At the HSE06 level, an N vacancy with added O near the interface of Si3N4 on the polar faces of GaN (1.4 Å into the amorphous Si3N4 from interface 2, the N face, (000-1), of GaN against Si3N4) (remark: one site in one model; this method missed its lab check) shows a transition level above valence band of GaN (+1/-1) of 2.54 eV.